Calculated properties

According to r2SCAN + transition-state theory, (O₂)_i in amorphous In–Ga–Zn–O (In:Ga:Zn = 2:1:2) (mean over sites beside voids) (remark: a learned potential made the glass; not checked against measurements; it may sooner change its charge at most sites; a lower hop is often missed; one hop doesn't show how mobile it is) has a log10 rate of the lowest-barrier O₂ diffusion hop, in s⁻¹, charge state 0, T = 100 °C of -4.5, a log10 rate of the lowest-barrier O₂ diffusion hop, in s⁻¹, charge state 0, T = 250 °C of 0.2 and a log10 rate of the lowest-barrier O₂ diffusion hop, in s⁻¹, charge state 0, T = 400 °C of 2.8.
According to DFT-HSE06, interstitial Cl in amorphous Ga2O3 (at a site where it rests at charge -1 as a chloride ion, with Cl bonded to Ga at 2.37 Å, Ga at 2.46 Å, Fermi level at the conduction band minimum, against ½Cl2) (remark: a learned potential made the glass; not checked against measurements; one site in one model; includes a lasting rearrangement of the glass) has a charged-state formation energy (q = -1) of -1.36 eV.
According to rev-vdW-DF2//r2SCAN+rVV10, the reaction Mg(CH3COO)* + Cl* + CH3COOH(g) → Mg(CH3COO)2* + HCl(g) at a top Mg atom (originally bonded to 5 Cl) on MgCl2(10-14) (1.56 nm² cell) (remark: not checked against measurements) has a reaction energy of ligand uptake of -0.13 eV.
At the PBE0-D3(BJ)//ωB97X-D3(BJ) level, the gas-phase abstraction Si(CH3)3(N(CH3)2) + F → Si(CH2)(CH3)2(N(CH3)2) + HF shows a molar reaction enthalpy ΔrH at T = 298 K of -138.8 kJ mol⁻¹.
At the DFT-HSE06 level, a Ge dangling bond (backed by three O) with added O near the interface of GeO2 on Ge(001) (3.6 Å from interface 2 on the amorphous GeO₂ side) (remark: one site in one model; the passivant also bonds to other atoms; its rebonding leaves an atom further out short of a bond) shows a net spin moment of the cell at charge -1 of 0.00 μB, a nearest-neighbour distance of the O atom (O–Ge), q = -1 of 1.750 Å and an intrinsic atomic orbital (IAO) partial charge of O in charge state -1 of -0.84 e.
At the HISS + transition-state theory with a kT/h prefactor level, Si dangling bond back-bonded to two Si and one O near the Al₂O₃/Si(001) interface (0.6 Å into the Si from interface 1, the upper (001) face of Si against Al2O3, total charge -1, reaction: Si-H → H in one of that atom's back bonds) (remark: one path at one site in one model; a carrier stays in the bands, so the reacting atoms have another charge; the same calculation in HSE06 missed its lab check) shows a log10 of the ZPE-corrected forward rate constant in s⁻¹ at 125 °C of -15.2 and a log10 of the ZPE-corrected forward rate constant in s⁻¹ at 400 °C of -3.5.
At the LAK on r2SCAN+rVV10 geometries level, 2H-MoSe2 (P63/mmc) with O on 6.25% of the Se sites (2.0×10²¹ cm⁻³) (bulk layered crystal, periodic array of neutral dopants, at the undoped r2SCAN+rVV10 lattice, no spin-orbit coupling) (remark: not checked against measurements) shows an impurity scattering potential for electrons (rms matrix element times cell volume) at q = 1.10 Å⁻¹ and 0.03 eV from the conduction band edge of 24 eV Å³.
According to HSE06 on r2SCAN geometries, a Zn atom (bonded to 5 O; 3.45 Å from the defect) at an O vacancy holding one H (charge -1; as H on metal; the missing O was bonded to 1 In, 1 Ga and 2 Zn; nearest metals Zn at 1.5 Å, Ga at 1.7 Å, Zn at 2.0 Å, In at 2.6 Å and Ga at 3.5 Å) in a-InGaZnO (In:Ga:Zn = 1:3:6) (remark: such values missed their lab check; a learned potential made the glass; metals trap two of the electrons, and in HSE06 such forms are almost never as stable as charge +1) has a ⁶⁷Zn NMR quadrupolar coupling parameter C_Q of 13.3 MHz.
According to binary-encounter-Bethe (BEB) theory on G0W0 levels//ωB97X-D3(BJ), gaseous AsHF (name: fluorohydridoarsenic) (remark: not checked against measurements) has a total electron-impact ionization cross section at 10 eV of 0.0603 Å², a total electron-impact ionization cross section at 12 eV of 0.287 Å², a total electron-impact ionization cross section at 15 eV of 0.832 Å², a total electron-impact ionization cross section at 20 eV of 1.93 Å², a total electron-impact ionization cross section at 30 eV of 3.57 Å² and a total electron-impact ionization cross section at 50 eV of 4.88 Å².
According to r2SCAN ΔSCF on r2SCAN+rVV10 geometries, a surface C atom (bonded to 3 Si, and to In of the adsorbate; level with the adsorbate-free surface's top heavy atom) beside reacted InMe3 (split into CH3In (on C and Si), CH3 (on Si) and CH3 (on C)) on clean 4H-SiC(112̄0) surface (adsorption density 0.93 nm⁻²) (remark: its lab check passed, but had no case like this; other products may be lower) has a C 1s core-level binding energy (CLBE, from the surface's pre-adsorption vacuum level, aligned to one measured peak) of 288.02 eV, a C 1s chemical shift referenced to the substrate's own C 1s line of 0.21 eV, an initial-state term of ΔEB(C 1s) relative to the substrate line of 0.42 eV and a core-hole screening contribution to the C 1s BE shift relative to the substrate signal of -0.21 eV.
At the optB88-vdW on rev-vdW-DF2 geometries level, an ordered monolayer of the phosphonic acid C12H24F3O3P (R-PO(OH)2 → RPO3H* + H*, R = 12,12,12-trifluorododecyl, H* on a surface anion) on clean TiO₂ anatase (101) (3.88 molecules/nm², 3 per cell) (remark: this kind of calculation missed its lab check; such changes were mostly too negative; protons moved, so the layer isn't quite the equation's product) shows a coating-induced work function change Δφ from the vacuum level shift under flat-band conditions of -0.43 eV.
At the DFT-r2SCAN level, a pair made of an Al atom occupying a Si lattice site and a Zr atom occupying a Si lattice site in quartz (O₂Si) (P3₂21, No. 154) (total magnetic moment 2 μB for q = +1 and 1 μB for q = 0, metastable configuration at q = 0) (remark: it has rearranged away from the named sites; the same atoms are lower as another defect; one vibration describes it poorly; one charge would lose its carrier to a band; such values missed their lab check) shows a 1D effective phonon energy ħΩ, charge +1, +1/0 CCD of 30 meV, a Huang-Rhys parameter for charge state 0, from the relaxed geometry of charge state +1 of 78, a 1D effective phonon energy ħΩ, charge 0, +1/0 CCD of 32 meV and an emission bandwidth at 0 K for electron capture by a center of charge +1 of 0.50 eV.